r²SCAN predicts that cleavage along a (111) plane doped with Pt at Cu sites in cubic Cu in Fm-3m, No. 225 (Γ_Pt = 4.52 nm⁻² (1 per 4 primitive 2D cells), cell charge q = 0, cleaved between atomic planes spaced by 2.06 Å) (remark: not checked against measurements) has a change in the work of rigid separation from the pure host value, per platinum atom of -0.11 eV, a critical cleavage stress σ_c for rigid separation of 22.3 GPa and a relative change in peak traction with respect to the pure crystal of 0.4 %. r²SCAN predicts that cleavage along a (111) plane doped with Pt at Al sites in cubic Al in Fm-3m, No. 225 (Γ_Pt = 3.63 nm⁻² (1 per 4 primitive 2D cells), cell charge q = 0, cleaved between atomic planes spaced by 2.30 Å) (remark: not checked against measurements) has a change in the work of rigid separation from the pure host value, per platinum atom of 0.18 eV, a critical cleavage stress σ_c for rigid separation of 15.0 GPa and a relative change in peak traction with respect to the pure crystal of 10.0 %.